DFT results

Within DFT (r2SCAN), a nanosheet of WMoS4 is found to have a valence band maximum below the vacuum level of 5.87 eV. A nanosheet of antimony telluride (ε_xx = +1.6%, other strain components zero, x ∥ shortest lattice vector) was studied in DFT (PBE), where its valence band maximum below the vacuum level equals 5.05 eV. Within DFT (PBE), a sheet of ZrSe2 is found to have a valence band maximum below the vacuum level of 5.62 eV. A nanosheet of tungsten sulfoselenide (uniaxial strain of +2.25% parallel to the shortest primitive vector) was studied in DFT (PBE) (remark: doubtful), where its valence band maximum below the vacuum level equals 5.26 eV. A nanosheet of PtSSe was studied in DFT (PBEsol) (remark: doubtful), where its valence band maximum below the vacuum level equals 6.33 eV. A sheet of Sn2BiNbO6 was studied in DFT (r2SCAN), where its valence band maximum below the vacuum level equals 5.82 eV. Within MS2, a sheet of PbBi2Te4 is found to have a valence band maximum below the vacuum level of 5.44 eV. A sheet of Hf3S5Te was studied in DFT (PBE), where its valence band maximum below the vacuum level equals 5.84 eV. A nanosheet of Sn3Se5Te was studied in DFT (r2SCAN) (remark: doubtful), where its valence band maximum below the vacuum level equals 5.60 eV. Within DFT (PBEsol), a sheet of AuCuO4Br2 is found to have a valence band maximum below the vacuum level of 6.32 eV. Within DFT-LDA, a nanosheet of BiGaSe2Te (remark: doubtful) is found to have a valence band maximum below the vacuum level of 5.85 eV. Within HSE06@PBE, a nanosheet of In2GaSe2S (ε_xx = +1.5%, other strain components zero, x ∥ shortest lattice vector) is found to have a valence band maximum below the vacuum level of 6.46 eV. Within LAK, a sheet of WSe2 is found to have a valence band maximum below the vacuum level of 5.27 eV. Within HSEsol, a sheet of WMo3O12 (+0.5% uniaxial strain in its plane, at right angles to a shortest lattice vector) (remark: doubtful) is found to have a valence band maximum below the vacuum level of 9.09 eV. Within DFT (PBEsol), a nanosheet of H2CdO2 (isotropic in-plane strain of +1%) is found to have a valence band maximum below the vacuum level of 4.37 eV. Within PBE+D3(BJ), a sheet of Sn2SSe3 is found to have a valence band maximum below the vacuum level of 5.91 eV. Within HSE06@PBE, a nanosheet of gallium selenide is found to have a valence band maximum below the vacuum level of 5.90 eV. Within DFT-LDA, a nanosheet of SnSSe is found to have a valence band maximum below the vacuum level of 6.39 eV. A sheet of Hf3Zr2S10 was studied in RPBE, where its valence band maximum below the vacuum level equals 6.40 eV. Within DFT (PBEsol), a sheet of Bi2GaSbTe6 (on the lattice of Bi2InSbTe6) is found to have a valence band maximum below the vacuum level of 5.08 eV. Within DFT (PBE), a nanosheet of Ge2SSe is found to have a valence band maximum below the vacuum level of 4.32 eV. Within optB86b-vdW, a nanosheet of Sn3PbO4 (uniaxial ΔL/L_0 = -1.6% along the in-plane direction orthogonal to a shortest lattice vector) (remark: doubtful) is found to have a valence band maximum below the vacuum level of 5.60 eV. Within DFT (r2SCAN), a nanosheet of Bi3SbS3Te3 (remark: doubtful) is found to have a valence band maximum below the vacuum level of 5.88 eV. Within r2SCAN+D4, a nanosheet of Sb2Se2Te (uniaxial ΔL/L_0 = +1.5% along the in-plane direction orthogonal to a shortest lattice vector) is found to have a valence band maximum below the vacuum level of 5.66 eV.